Computed values

When monoclinic Ac4 Ge1 I4 Si1 in #10 is calculated with rev-vdW-DF2, the min. Ac–1NN distance is 3.177 angstrom and the maximum first-shell Ac–neighbour separation r_max is 3.413 angstrom.
When SnH2F2 in C2/c (at 4 GPa) is calculated with HSE06+D3, the calculated bandgap energy is 6.08 eV.
When cubic Xe in #225 (8 GPa) is calculated with rev-vdW-DF2, the mean atomic volume is 36.4 Å^3/atom.
We ran hybrid DFT (HSE06) on orthorhombic As1 Co1 Sc2 in #38 (biaxially strained by -1.2% in the (010) plane) and found that its mean atomic volume is 17.0 Å^3/atom.
When tetragonal Al4 Co1 Ni2 Zr1 in #123 is calculated with DFT-PBEsol, the density of states within about 0.2 eV of the Fermi energy is 0.529 states/eV per atom.
We ran hybrid DFT (HSE06) on tetragonal Bi1 F1 Ni1 Pb1 in #129 (uniaxial [001] strain of +0.75%) and found that its calculated bandgap energy is 0.00 eV.
We ran DFT (LDA) on monoclinic Ge2 Sc1 in #12 and found that its heat of formation is -0.44 eV per atom.
When CoGa (B2, Pm-3m) at ambient pressure is measured, a = 2.875 Å. When β-CoGa (5 GPa) is calculated with DFT (r2SCAN), the lattice constant a is 2.822 angstrom, the calculated density is 9.507 g/cc, the mean NN distance is 2.444 angstrom, the min. Ga–1NN distance is 2.444 angstrom, the maximum first-shell Ga–neighbour separation r_max is 2.444 angstrom and the volumetric strain is -2.317 %.
When InGeP in P3m1 (+1.5% biaxial strain in the (0001) plane, other dimensions held) is calculated with hybrid DFT (HSE06), the calculated bandgap energy is 0.54 eV.
We ran DFT (LDA) on trigonal Ag1 Sb2 Te4 in #156 (remark: doubtful: it includes the strain energy of another functional's geometry) and found that its heat of formation is 0.11 eV per atom.
When orthorhombic Ba1 O6 Sr1 Zr2 in #51 (Pmma ordering, 67% unlike pairs) is calculated with DFT (r2SCAN), the energy relative to the Imm2 ordering is 1.932 meV per atom.
When orthorhombic Ba1 O3 Sr3 in #44 is calculated with hybrid DFT (HSE06), the calculated smallest valence-to-conduction band gap at the same k-point is 0.653 eV.
When trigonal Cs6 O1 Se2 in #164 is calculated with DFT-PBEsol, the electron effective mass m* is 0.30 m_e.
When TaMoRuRh5 in Pmm2 is calculated with DFT (r2SCAN), the mean atomic volume is 14.3 Å^3/atom.
We ran PET-OMat-S (machine-learned potential) on cubic Ag1 Al1 Pd1 Zn1 in #216 and found that its B0 is 120 GPa.
When NaBeSb in P4/nmm is calculated with DFT-PBEsol (remark: doubtful), the total (electronic + ionic) dielectric constant is 15.6.